Calculated properties

At the binary-encounter-Bethe (BEB) theory on G0W0 levels//ωB97X-D3(BJ) level, gaseous Mo(allyl)3 (name: tris(allyl)molybdenum) (remark: not checked against measurements) shows a maximum total electron ionization cross section σ_max of 32.8 Å² and an electron energy E_max at peak ionization cross section of 68 eV. At the binary-encounter-Bethe (BEB) theory on Hartree-Fock orbitals with an ωB97M-V threshold level, gaseous SeCl(NMe2) (name: chloro(dimethylamido)selenium) (remark: this method missed its lab check) shows a maximum total electron ionization cross section σ_max of 14.5 Å². At the binary-encounter-Bethe (BEB) theory on Hartree-Fock orbitals with an ωB97M-V threshold level, gaseous GeCl2(OMe2) (name: dichloro(dimethyl ether)germanium) (remark: this method missed its lab check) shows a maximum total electron ionization cross section σ_max of 16.5 Å². At the binary-encounter-Bethe (BEB) theory on G0W0 levels//ωB97X-D3(BJ) level, gaseous WBr5 (name: tungsten pentabromide) (remark: not checked against measurements) shows a maximum total electron ionization cross section σ_max of 26.9 Å² and an electron energy E_max at peak ionization cross section of 60 eV. According to binary-encounter-Bethe (BEB) theory on G0W0 levels//ωB97X-D3(BJ), gaseous MoCl5(NCO) (name: pentachloro(isocyanato)molybdenum) (remark: not checked against measurements) has a maximum total electron ionization cross section σ_max of 26.7 Å² and an electron energy E_max at peak ionization cross section of 72 eV. According to binary-encounter-Bethe (BEB) theory on Hartree-Fock orbitals with an ωB97M-V threshold, gaseous CF2Br2 (name: dibromodifluoromethane) (remark: this method missed its lab check) has a maximum total electron ionization cross section σ_max of 10.3 Å². According to binary-encounter-Bethe (BEB) theory on G0W0 levels//ωB97X-D3(BJ), gaseous Rh(PF3)4 (name: tetrakis(trifluorophosphine)rhodium) (remark: not checked against measurements) has a maximum total electron ionization cross section σ_max of 29.1 Å² and an electron energy E_max at peak ionization cross section of 104 eV. According to binary-encounter-Bethe (BEB) theory on G0W0 levels//ωB97X-D3(BJ), gaseous WF6(thf) (name: hexafluoro(tetrahydrofuran)tungsten) (remark: not checked against measurements) has a maximum total electron ionization cross section σ_max of 22.9 Å² and an electron energy E_max at peak ionization cross section of 98 eV. According to binary-encounter-Bethe (BEB) theory on Hartree-Fock orbitals with an ωB97M-V threshold, gaseous GeHBr2 (name: dibromogermyl radical) (remark: this method missed its lab check) has a maximum total electron ionization cross section σ_max of 11.6 Å². At the binary-encounter-Bethe (BEB) theory on G0W0 levels//ωB97X-D3(BJ) level, gaseous TiCp(OH)2 (name: (cyclopentadienyl)dihydroxotitanium) (remark: not checked against measurements) shows a maximum total electron ionization cross section σ_max of 20.0 Å² and an electron energy E_max at peak ionization cross section of 78 eV. According to binary-encounter-Bethe (BEB) theory on Hartree-Fock orbitals with an ωB97M-V threshold, gaseous SiCl2(SH) (name: dichloro(sulfanyl)silicon) (remark: this method missed its lab check) has a maximum total electron ionization cross section σ_max of 12.7 Å². At the binary-encounter-Bethe (BEB) theory on Hartree-Fock orbitals with an ωB97M-V threshold level, gaseous TeO2(OH) (name: hydroxodioxotellurium) (remark: this method missed its lab check) shows a maximum total electron ionization cross section σ_max of 7.85 Å². According to binary-encounter-Bethe (BEB) theory on G0W0 levels//ωB97X-D3(BJ), gaseous SiHMeCl (name: chlorohydrido(methyl)silicon) (remark: this method missed its lab check) has a maximum total electron ionization cross section σ_max of 10.5 Å². At the binary-encounter-Bethe (BEB) theory on Hartree-Fock orbitals with an ωB97M-V threshold level, gaseous BCl(OtBu) (name: (tert-butoxo)chloroboron) (remark: this method missed its lab check) shows a maximum total electron ionization cross section σ_max of 16.1 Å². At the binary-encounter-Bethe (BEB) theory on Hartree-Fock orbitals with an ωB97M-V threshold level, gaseous SbH2Me (name: dihydrido(methyl)antimony) (remark: this method missed its lab check) shows a maximum total electron ionization cross section σ_max of 8.57 Å². At the binary-encounter-Bethe (BEB) theory on G0W0 levels//ωB97X-D3(BJ) level, gaseous NO3 (name: the neutral radical of the nitrato ligand) (remark: this method missed its lab check) shows a maximum total electron ionization cross section σ_max of 5.75 Å². According to binary-encounter-Bethe (BEB) theory on Hartree-Fock orbitals with an ωB97M-V threshold, gaseous Ge(O)Me2 (name: dimethyloxogermanium) (remark: this method missed its lab check) has a maximum total electron ionization cross section σ_max of 10.4 Å². According to binary-encounter-Bethe (BEB) theory on G0W0 levels//ωB97X-D3(BJ), gaseous (SiF3)2O (name: hexafluorodisiloxane) (remark: this method missed its lab check) has a maximum total electron ionization cross section σ_max of 11.9 Å². At the binary-encounter-Bethe (BEB) theory on Hartree-Fock orbitals with an ωB97M-V threshold level, gaseous Hf(NMe2)3(SMe) (name: tris(dimethylamido)(methanethiolato)hafnium) (remark: not checked against measurements) shows a maximum total electron ionization cross section σ_max of 33.8 Å² and an electron energy E_max at peak ionization cross section of 74 eV. At the binary-encounter-Bethe (BEB) theory on G0W0 levels//ωB97X-D3(BJ) level, gaseous ZnH(SiH3) (name: hydrido(silyl)zinc) (remark: this method missed its lab check) shows a maximum total electron ionization cross section σ_max of 8.25 Å². At the binary-encounter-Bethe (BEB) theory on Hartree-Fock orbitals with an ωB97M-V threshold level, gaseous SiBr3I (name: tribromoiodosilane) (remark: this method missed its lab check) shows a maximum total electron ionization cross section σ_max of 19.1 Å². According to binary-encounter-Bethe (BEB) theory on G0W0 levels//ωB97X-D3(BJ), gaseous AsH2(NEt2) (name: (diethylamino)arsine) (remark: this method missed its lab check) has a maximum total electron ionization cross section σ_max of 19.3 Å². According to binary-encounter-Bethe (BEB) theory on Hartree-Fock orbitals with an ωB97M-V threshold, gaseous GaOCl (name: chlorooxogallium) (remark: this method missed its lab check) has a maximum total electron ionization cross section σ_max of 7.42 Å². According to binary-encounter-Bethe (BEB) theory on G0W0 levels//ωB97X-D3(BJ), gaseous AsMe2(NHtBu) (name: (tert-butylamino)dimethylarsine) (remark: this method missed its lab check) has a maximum total electron ionization cross section σ_max of 25.3 Å².